HSE06 run on a Si dangling bond (backed by three C) with N in place of the Si near the interface of Al2O3 on 4H-SiC(0001), 0.9 Å into the 4H-SiC from interface 1, the Si face, (0001), of 4H-SiC against Al2O3 (remark: one site in one model) finished: d_min of the N atom (bond to C, q = +1) = 1.508 Å, IAO partial charge on N (charge state +1) = 0.03 e, largest local magnetic moment by Hirshfeld analysis, on N, charge state +1 = 0.46 Bohr magnetons